Computed values

Na3Sm2Er3Cl18 (space group Pm, no. 6)
functional: r2SCAN+rVV10
remark: 4f moments left out
net moment: 0.00 μB per atom

Na2ThP2 (space group R-3m, no. 166)
functional: r2SCAN
net moment: 0.00 μB per atom

LaTiGe (space group I4/mmm, no. 139)
functional: r2SCAN+rVV10
net moment: 0.67 μB per atom

Pb2UO5 (space group P2/m, no. 10)
functional: r2SCAN
net moment: 0.00 μB per atom

rock-salt ZrS (space group Fm-3m)
functional: PBE
net moment: 0.00 μB per atom

Cs2NaLaBr6 (space group I4/m)
functional: r2SCAN
net moment: 0.00 μB per atom

ThCuSb2 (space group P4/nmm, no. 129)
functional: PBEsol
net moment: 0.00 μB per atom

CsNbB2O6 (space group Pmn2_1, no. 31)
functional: r2SCAN+rVV10
net moment: 0.00 μB per atom

ordered Rb0.5K0.5AlSi (space group Pmma, no. 51)
functional: r2SCAN
net moment: 0.00 μB per atom

BaPtZn (space group Pnma)
functional: r2SCAN+rVV10
net moment: 0.00 μB per atom

thorium monotelluride (space group Fm-3m, no. 225)
functional: r2SCAN+rVV10
net moment: 0.00 μB per atom

CsRu3RhAs4 (space group Pma2)
functional: r2SCAN+rVV10
net moment: 0.00 μB per atom

BaCu2SeS (space group I4mm, no. 107)
functional: r2SCAN+rVV10
net moment: 0.00 μB per atom

CuAlSeS (space group Pmc2_1, no. 26)
functional: r2SCAN+rVV10
net moment: 0.00 μB per atom

MgHgBi (space group Pnma, no. 62)
functional: r2SCAN
net moment: 0.00 μB per atom

magnesium metavanadate (space group C2/m, no. 12)
functional: PBE0
net moment: 0.00 μB per atom